Calculated properties

| Formula | Space group | Functional | Remark | Enthalpy of formation [eV atom⁻¹] |
|---|---|---|---|---|
| orthorhombic GeMgSb₂ | Pna2₁ | DFT-PBE | - | -0.07 |
| trigonal Ba₂MoS₆Ti | P-3m1 | DFT (LDA) | doubtful: it includes the strain energy of another functional's geometry | -1.61 |
| rhombohedral AuCsF₂ | R-3m | revPBE | - | -1.52 |
| monoclinic Mn₅Pd₃Pt₂ | P2/m | DFT-PBEsol | doubtful: it includes the strain energy of another functional's geometry | -0.10 |